How well do first-principles methods describe Cs2KRhF6 (Fm-3m)?

Lattice constant a: calculated: r²SCAN 9.062 Å; HSE06 9.138 Å | experiment: 9.049 Å (elpasolite, powder)
Density: calculated: r²SCAN 4.66 g/cm³; r2SCAN+rVV10 4.78 g/cm³; HSE06 4.541 g/cm³ | experiment: 4.59 g/cm³ (elpasolite, powder)